{"formula": "low-cristobalite SiO2(101) with 4.9 single silanol groups per square nanometre", "case": "reaction O-Ni(EtCp)* + H2O → O-Ni(OH)* + EtCpH (co-reactant's ligand exchange; following O-H* + Ni(EtCp)2 → O-Ni(EtCp)* + EtCpH; the grafted Ni is bonded to one O and one OH of the surface), surface supercell of 1.63 nm²", "xc": "transition-state theory on rev-vdW-DF2//r2SCAN+rVV10", "remark": "r2SCAN+rVV10 missed its lab check on barriers; a lower path may exist; the products lie above the transition state", "log10(k/s⁻¹) from the adsorbed state at 300 °C": 1.8, "log10(k/s⁻¹) from the adsorbed state at 400 °C": 3.4}
{"formula": "hydrogen-covered Al0.5Ga0.5N(0001)", "case": "reaction H* + H* → H2(g) (recombinative desorption) at two neighbouring top atoms (Ga-H and Ga-H), top layer 75% H-covered, surface cell of 1.02 nm²", "xc": "transition-state theory on HSE06-D3(BJ)//r2SCAN+rVV10", "remark": "r2SCAN+rVV10 missed its lab check on barriers; one random arrangement of the alloy", "log₁₀[k(700 °C)/s⁻¹] for the barrier-crossing step": 0.9, "log₁₀[k(900 °C)/s⁻¹] for the barrier-crossing step": 3.3, "log₁₀[k(1100 °C)/s⁻¹] for the barrier-crossing step": 5.0}